DFT results

## InCsF$_{3}$ (Fm$\bar{3}$m, #225)
PBEsol results
atomic volume: 20.4 Å³/atom

## CuNi$_{3}$Si$_{2}$ (P6/mmm, #191)
PBEsol results
near-Fermi-level density of states (DOS, window half-width ≈ 0.2 eV): 0.488 states/eV per atom
VRH shear modulus G: 85.56 GPa
Young's modulus E in the Hill approximation: 220.8 GPa
elastic stiffness constant C$_{11}$: 281.3 GPa
elastic stiffness constant C$_{12}$: 124.8 GPa
elastic stiffness constant C$_{13}$: 103.3 GPa

## ZnKAs (P4/nmm, #129)
r²SCAN0 results
computed bandgap energy: 1.69 eV

## InZnAu$_{4}$La (I$\bar{4}$m2, #119)
SevenNet-l3i5 (machine-learned potential) results
bulk modulus K: 95 GPa

## MoHf$_{2}$ (P$\bar{3}$m1, #164)
PBEsol results
elastic stiffness constant C$_{33}$: 220.1 GPa
elastic stiffness constant C$_{44}$: 46.49 GPa
intraband plasma frequency ω$_{p}$ (isotropic average): 4.258 eV
in-plane Drude plasma frequency: 4.093 eV
bare c-axis plasma frequency ω$_{p}$,c: 4.569 eV
directionally averaged resistivity–mean free path product: 9.793 10⁻¹⁶ Ω m²

## Ta$_{2}$Nb$_{2}$TiN$_{5}$ (P3m1, #156)
HSE06 results
near-Fermi-level density of states (DOS, window half-width ≈ 0.2 eV): 0.192 states/eV per atom

## MoNa$_{2}$O$_{2}$Se$_{2}$ (C2/c, #15)
r2SCAN results
remark: without LO-TO splitting
highest-frequency Γ mode without LO–TO splitting: 902 1/cm

## Ga6AlP3Sb4 (R3m)
PBEsol results
bulk modulus K: 61 GPa

## Sn$_{2}$PbSrO$_{6}$ (R3, #146), -1.6% uniaxial strain parallel to [0001]
PBEsol results
static dielectric constant: 15.2

## W$_{2}$TiN$_{3}$ (R32, #155)
PBEsol results
phonon-limited in-plane resistivity ρ$_{ab}$ at 300 K: 19.95 uOhm cm
ρ$_{c}$ (phonon-limited, 300 K): 25.55 uOhm cm
total EPC strength λ: 0.427
electron mean free path at 300 K: 6.360 nm

## Ni$_{4}$AgW (F$\bar{4}$3m, #216)
PBEsol results
bulk resistivity at room temperature: 44.5 uOhm cm

## BiSr$_{2}$Cs$_{2}$As (P4mm, #99)
PBEsol+D3(BJ) results
electron effective mass m*: 0.19 mₑ